DFT results

At the WC level, the (001) surface of diiron silicide in I4/mmm, No. 139 (17.6 Å slab) shows a net magnetization of 0.87 μB per atom.
According to PBE0, the (100) surface of Bi2O2Se in I4/mmm (3.9 Å film) has a calculated Eg^dir of 2.983 eV.
At the DFT (PBEsol) level, a Mn_Zn center in MgZnO2 in Pmn21, No. 31 (1 of 8 replaced) shows a total spin magnetic moment of the cell of 5.001 μB and a largest local spin magnetic moment μ_spin of 4.304 μB.
At the r2SCAN+D3(BJ) level, Hf2Pd in I4/mmm, No. 139 shows an electronic DOS in a window of about ±0.2 eV centered on the Fermi energy of 0.552 states/eV per atom and a ⟨vF⟩ of 5.188 10⁵ m/s.
At the mBJ level, BiSbSe2Te in Cm, No. 8 shows an electron effective mass of 0.15 m0.
According to PBE0@PBE, a two-dimensional crystal of Bi5SbTe9 in Cm, No. 8 (2 layers thick) has a CBM depth below vacuum of 3.98 eV.
At the r2SCANh level, a S_Cl center in scandium chloride in R-3, No. 148 (biaxial ε∥ = +1.5% on (0001), doping level 1/24) (remark: doubtful) shows a calculated widest DOS gap near the Fermi level EF of 2.207 eV.
At the DFT (PBE) level, As substituting for Ge (next to 1 Ge and 3 Sn) in SnGe3 in R3m (1 in 21) (remark: doubtful: it includes the strain energy of another functional's geometry) shows a ΔE_sub of 0.06 eV.
At the DFT (PBE) level, the (110) surface of aluminum antimonide (13.1 Å slab) shows a surface formation energy of 0.55 J m⁻².
According to DFT-LDA, a Se_P center in GaInP2 in C2/m, No. 12 (1 of 18 replaced) (remark: doubtful: it includes the strain energy of another functional's geometry) has a ΔE_sub of -0.96 eV.
At the DFT-LDA level, PtPdCo2Si4 in Pm, No. 6 shows an electronic DOS in a window of about ±0.4 eV centered on the Fermi energy of 0.288 states/eV per atom.
At the PW91 level, the (100) surface of Ga5P4As in Imm2 (5.9 Å film) (remark: doubtful: it includes the strain energy of another functional's geometry) shows a surface formation energy of 0.76 J m⁻².
According to HSE06 hybrid DFT, the (0001) surface of Na3As-type sodium antimonide (18.9 Å slab) has a calculated band gap Eg of 1.12 eV. In the lab, Na3Sb (hexagonal, P63/mmc) shows a band gap of 1.1 eV (n-type photocathode).
At the WC level, a (0001)-oriented film of nickel (around 8 angstroms thick, outermost nickel swapped out for iron) shows an electron work function of 4.90 eV.
According to DFT (PBEsol), Ta4Nb2CN2 in P1, No. 1 has a calculated band gap Eg of 0.00 eV.
According to DFT-LDA, In2Bi in P-6m2, No. 187 (remark: doubtful: it includes the strain energy of another functional's geometry) has a ΔEf of 0.03 eV per atom.